First-principles data

compound, space group, functional, result
ordered In2.5Ga0.5Sn, #55, r2SCAN meta-GGA, V/N 25.6 Å^3/atom
K2NaIrO6, #225, HSE06 hybrid DFT, theoretical band gap E_g 1.24 eV
Sr2Au4In3Sn, #115, r2SCAN meta-GGA, density of states at the Fermi level 0.39 per eV per atom
ZrV6P4, P-6m2, r2SCAN meta-GGA, Zr magnetic moment 0.12 μB
BiGeSbO6, #163, r2SCAN shifted to the HSE06 gap, direct absorption onset at α = 1 μm⁻¹ 4.21 eV; theoretical absorption edge offset above E_g 0.48 eV; direct absorption onset at α = 10 μm⁻¹ 4.72 eV; direct absorption coefficient at 589 nm 0.00 per μm; ideal solar conversion efficiency of a 0.5 micron thick PV cell without phonon-assisted absorption 0.0 %
CsRbSe5, #8, r2SCAN+rVV10, hole effective mass along the b axis 0.39 m0; m* of holes at 9° from the c-axis 0.54 m0; hole eff. mass (9° from bc-plane normal) 1.7 m0
YScRuRh, #99, r2SCAN meta-GGA, interband part of Im ε(ω) at a photon energy of 3 eV 10; interband part of Im ε(ω) at a photon energy of 5 eV 10
Tl3Y2USe6, C2/m, HSE06 hybrid DFT, theoretical minimum direct band gap 1.60 eV